amorphous multicomponent oxide with In, Ga and Zn cations in a mole ratio of 2:1:2, O atom (bonded to 2 In and 1 Ga; 3.17 Å from the defect) at an O vacancy (charge +2; the missing O was bonded to 1 In and 3 Zn; nearest metals Zn at 1.8 Å, Zn at 2.7 Å, In at 3.1 Å, Zn at 3.5 Å and Ga at 3.6 Å) / r²SCAN (remark: not checked against measurements; a learned potential made the glass; includes a lasting rearrangement of the glass; without the cell's charged background, about 0.2 eV higher per unit of positive charge; with the core hole its sign may differ) / O 1s binding energy shift in the initial-state approximation, relative to the O mean in the pristine film: -0.14 eV / initial-state O 1s core-level binding energy shift relative to the same atom in the defect-free structure: -0.26 eV
wurtzite Al₀.₆₇Sc₀.₃₃N(0001) film sandwiched between Co-terminated CoAl(001) electrodes under short-circuit conditions, thickness 8 cation layers, zigzag-chain ordering of the minority cation, CoAl in the CsCl structure strained to the film's in-plane lattice, single domain, abrupt interfaces / spin-polarized r²SCAN+rVV10 on geometries relaxed without spin (remark: the same calculation in HSE06 missed its lab check; sensitive to spin) / Schottky barrier for electrons Φ_Bn (P away from the contact): 1.43 eV / n-type SBH (polarization into the interface): 0.52 eV / E_F − E_V at the interface that the polarisation points away from: 1.56 eV / p-type SBH (polarization into the interface): 2.48 eV
gas-phase negative-ion formation process PtCl + e⁻ → Cl + Pt⁻ / r²SCAN-D4//ωB97X-D3(BJ) (remark: not checked against measurements) / thermodynamic energy threshold E_thr at 0 K: 1.32 eV
amorphous multicomponent oxide with In, Ga and Zn cations in a mole ratio of 1:3:6, In atom (neighbours O at 2.11, 2.11, 2.12, 2.20 and 2.24 Å; nearest metal Zn at 3.10 Å; 8.13 Å from the defect) at an O vacancy (charge +1; the missing O was bonded to 1 In and 2 Zn; nearest metals In at 2.0 Å, Zn at 2.5 Å, Zn at 2.9 Å, Zn at 2.9 Å and Zn at 3.0 Å) / LAK on r²SCAN geometries (remark: a learned potential made the glass; it may ionize in a larger cell; this form is never the stable one in HSE06) / l = 0 component of the spin population in the atom's PAW augmentation sphere: 0.001 electrons / p component of the local spin magnetization in the PAW sphere: 0.000 electrons / on-site d spin population (PAW sphere): 0.000 electrons
gas-phase DI process e⁻ + GeH(OH) → 2e⁻ + GeH⁺ + OH / B2GP-PLYP-D3(BJ)//ωB97X-D3(BJ) (remark: not checked against measurements) / thermodynamic energy threshold E_thr at 0 K: 12.01 eV
amorphous In-Ga-Zn oxide (In:Ga:Zn = 4:2:3), O atom (neighbours Ga at 1.88 Å (which has 5 O), Zn at 1.93 Å (4 O), In at 2.11 Å (6 O)), defect-free, quenched sample 3, 1 eV broadening, energy scale calibrated to ZnO's measured peak / LAK with a full core hole on r²SCAN geometries (remark: such values missed their lab check; a learned potential made the glass) / O K-edge absorption threshold (taken at a cross-section of 0.25 Mb): 531.43 eV / center of mass of the O K-edge XAS spectrum between 528 and 548 eV: 538.72 eV / O K-edge XANES peak energy (peak 1 of 4): 533.1 eV / energy position of oxygen K-edge XANES peak 2 of 4: 536.7 eV / O K-edge photoabsorption peak location (no. 3 of 4): 539.2 eV / 4th peak energy in O K-XANES (of 4 peaks): 543.0 eV
diamond cubic Si [No. 227], germanium in an interstitial position (Geᵢ), net magnetization 0 μB (q = +2), 1 μB (q = +1) / HSE (remark: one charge is never the lowest (negative U); from an extrapolated curve; such values missed their lab check) / Franck–Condon relaxation energy in charge state +1 after a vertical transition from charge state +2: 0.15 eV / electron–phonon coupling strength (Huang–Rhys factor) in charge state +1, from the geometry of charge state +2: 13
gaseous SnCl3(NiPr2), name: trichloro(diisopropylamido)tin / ωB97M-V//ωB97X-D3(BJ) / N 2p character of the orbital vacated on vertical ionization: 71 % / C 2p character of the orbital vacated on vertical ionization: 15 % / RMS radius of the vertically ionized orbital: 1.7 Å